DFT results

Formula, Symmetry, Case, Functional, Remark, Result
Ca8BiSbTe4Br2, C222, -, r2SCAN, -, directionally averaged hole effective mass (harmonic mean) 0.351 m₀; median energy of optical transitions 4.702 eV; ΔE_mix vs. Cccm Ca4BiTe2Br and Cccm Ca4SbTe2Br 0.032 meV/atom
3R-GaSe, -, "vanadium at the Se position (site 2 of 2), 1 in 14", r2SCAN+rVV10, doubtful, net spin magnetic moment per cell 5 Bohr magnetons; highest spin magnetic moment among all atomic sites 3.259 Bohr magnetons
trigonal TiNiAl2, P3m1, "(11-20) surface plane, 9.8 Å film", r2SCAN, -, surface energy per unit area 1.5 J m⁻²
tetragonal Ti5Sb3, I4/mcm, "(101) surface plane, 7.2 Å film", PBEsol, -, work function φ 4.0 eV
rhombohedral CdCN2, R-3m, "Pt at the Cd position, 1 in 16", PBEsol, -, net spin magnetic moment per cell 2 Bohr magnetons; highest spin magnetic moment among all atomic sites 0.989 Bohr magnetons
tetragonal HfTi2Zn3, P4/mmm, "(101) surface plane, 12.0 Å film", r2SCAN, -, surface energy per unit area 2.1 J m⁻²
tetragonal Mg2SiTe4, I-42m, "Bi at the Si position, 1 in 8", r2SCAN, -, length of lattice vector a 6.619 Å; lattice constant c 11.21 Å; ⟨d⟩ from the doped site to its 4 NNs 2.926 Å; volume change per atom 0.992 %
Au7CdAg2, C2/m, -, PET-MAD-S 1.6 (machine-learned potential), -, K_0 106 GPa
hexagonal ordered Ti5Ge1.5Si1.5, P-62m, -, r2SCAN, -, length of lattice vector a 7.496 Å; lattice constant c 5.154 Å
monoclinic Cd5HgO6, C2/m, "Ga at the Cd position (site 2 of 3), 1 in 15", r2SCAN+SOC, doubtful: it includes the strain energy of another functional's geometry, ΔE_sub -1.3 eV
Mg3CdO4, Cmmm, "S substituting for O (next to 1 Cd and 5 Mg), 1 in 16", MACE-MPA-0+D3(BJ) (machine-learned potential), -, ΔE_sub 4.0 eV
monoclinic Ag2TeS2Se, Cc, "neutral Ag vacancy (next to 3 S and 1 Se), 48-atom cell, from the pure elements", r2SCAN+SOC, doubtful: it includes the strain energy of another functional's geometry, defect formation energy 1.1 eV
monoclinic InCrGaF6, C2, -, r2SCAN+rVV10, -, highest spin magnetic moment among all atomic sites 3.331 Bohr magnetons
tetragonal Cd3SnSe4, I-42m, "(100) surface plane, 6.2 Å film", HSE06, -, conduction band minimum below the vacuum level 4.6 eV
tetragonal TiNi3Al4, I4/mmm, -, r2SCAN, -, heat of formation -0.5 eV per atom
monoclinic BaAg7Zn5, Cm, -, HSE06, -, DOS near E_F (about ±0.4 eV) 0.321 states/eV per atom
Ti4RuAg, P4/mmm, -, PET-OMAD-S (machine-learned potential), -, shear modulus (VRH average) 63.13 GPa; polycrystalline Young's modulus (Hill) 163.2 GPa; elastic stiffness c11 241.3 GPa; elastic stiffness c12 72.09 GPa; elastic stiffness c13 99.67 GPa; elastic stiffness c33 163.4 GPa
orthorhombic TaRh, Pmma, "(100) surface plane, 6.8 Å film", r2SCAN+rVV10, -, work function φ 4.8 eV
triclinic Y3Au7Ga4, P-1, "neutral Y vacancy (site 2 of 2), 28-atom cell", HISS, -, DOS near E_F (about ±0.4 eV) 0.358 states/eV per atom
orthorhombic CsCrI3, Pbcn, "Cl at the I position (site 1 of 2), 1 in 24", PBEsol, -, net spin magnetic moment per cell 32 Bohr magnetons; highest spin magnetic moment among all atomic sites 3.749 Bohr magnetons
InAl2As2Sb, I-4m2, -, SevenNet-l3i5 (machine-learned potential), -, V/N 28 Å^3/atom
orthorhombic Sc3Hf4Zr4, Immm, "(001) surface plane, 17.4 Å film", HSE06, -, work function φ 3.4 eV
trigonal Sc3RuGa2Al3, P31m, "neutral H interstitial defect, 27-atom cell", PBEsol, -, DOS near E_F (about ±0.4 eV) 0.476 states/eV per atom
hexagonal BaMg6Ga4, P-6m2, "neutral Mg vacancy (12-fold site), 33-atom cell", rev-vdW-DF2, -, DOS near E_F (about ±0.4 eV) 0.322 states/eV per atom